Simulation summary

r2SCAN+rVV10 predicts that Rb2HfSe3 (C2/c, no. 15) has a crystal density of 4.84 g/cm^3 and a cohesive energy of 4.31 eV/atom. r²SCAN predicts that Be(OH)F (Cc) has a crystal density of 2.14 g/cm^3 and an energy above the lowest-energy combination of other phases of -19 meV per atom.